Crystal & Symmetry & Method & Result \\
\hline
ZnK4As2 & No. 166 & r²SCAN+rVV10 & absolute value of the nuclear quadrupole coupling constant of arsenic 45.9 MHz; highest zero-field quadrupole resonance frequency of the As nuclei 23.0 MHz \\
Sr2MgPd3Ga4 & P-4m2 & DFT (r2SCAN) & absolute value of the nuclear quadrupole coupling constant of magnesium 0.440 MHz; highest zero-field quadrupole resonance frequency of the Mg nuclei 0.132 MHz \\